First-principles data

DD-RSH-CAM run on Cs₃PS₃ (space group R3m, #160), +1.5% [11̄00] uniaxial strain finished: calculated smallest direct gap = 4.458 eV
BEEF-vdW run on LuNNiSi (space group P4/nmm, #129) (remark: doubtful: it includes the strain energy of another functional's geometry) finished: formation energy = -1.01 eV per atom
RPA@r²SCAN run on BGa₃N₂P₂ (space group P3m1, #156) finished: formation energy = -0.33 eV per atom
r²SCAN+SOC run on Ge₄TaV (space group C2/m, #12), at 20 gigapascals finished: volume = 13.8 Å³ per atom
r²SCAN+rVV10 run on CdMn₆V₃Zn₂ (space group Cmmm, #65) (remark: doubtful) finished: calculated band gap = 0.00 eV
PBEsol run on MgN₃O₆Rb (space group R3, #146) finished: lowest optical phonon at the zone centre (negative if imaginary) = 76.40 cm⁻¹, mean electronic relative permittivity = 2.839, long-wavelength refractive index (mean over directions) = 1.685, birefringence (extraordinary less ordinary index) = -0.017
r2SCAN run on Sc2Se3 (space group C2/c) finished: lattice constant a = 6.745 Å, lattice constant b = 11.49 Å, lattice constant c = 6.635 Å, density = 4.487 g/cm³, mean distance to the nearest neighbour = 2.670 Å, β of the conventional cell = 109.8 °; vs experimental value: Sc2Se3 (Sc2S3 type, orthorhombic, Fddd): density = 4.55 g/cm³ (298 K)
PBEsol run on Ba2IrO4 (space group I4/mmm), -0.5% uniaxial strain along [110] finished: volume = 14.9 Å³ per atom